Simulation summary

crystal & space group & functional & remark & E_form [eV/atom] \\
\hline
Al5P2AsSb2 & I-4m2 & LDA & - & -0.4 \\
CrMo2Fe6Si3 & Immm & optPBE-vdW & doubtful: it includes the strain energy of another functional's geometry & -0.1 \\
Ba2In2O5 & P21/c & r2SCAN & - & -2.1 \\
RhTaO4 & I41md & PBEsol & - & -2.0 \\